Computed values

[HSE06] tetragonal Ni2PdSc3 (space group #123), (101) face, 12.0-Å-thick slab (remark: doubtful: it includes the strain energy of another functional's geometry): E_surf = 1.74 J/m^2
[r²SCAN] antiperovskite Co3MgC (space group #221), Li_Mg center, 1-in-8 replacement (remark: doubtful): total spin magnetic moment of the cell = 13.78 μB
[PBEsol] Cs2LiYI6 (space group Fm-3m), neutral Y-on-Li antisite, 40-atom cell, from the pure elements (remark: doubtful): E_f = 1.65 eV
[LDA] Y8Ge3PS4 (space group R-3m), neutral S vacancy (site 1 of 2), 32-atom cell: density of electronic states g(E) within roughly 0.4 eV on either side of the Fermi level = 0.324 states/eV per atom